First-principles data

With HSE06@PBE, we obtain for lithium tantalum niobium oxide (Li₂TaNbO₆) in Amm2, orthorhombic a calculated VBM–CBM gap of 5.40 eV. With GGA-PBE, we obtain for a (100) film of HfO2 (about 10 Å thick, with Se for the outermost O) a mean nearest-neighbour distance of 2.130 angstrom, a thickness d from the bottommost to the topmost atom of 11.29 angstrom and a nearest-neighbour distance from a substitution site to the rest of the slab of 2.538 angstrom.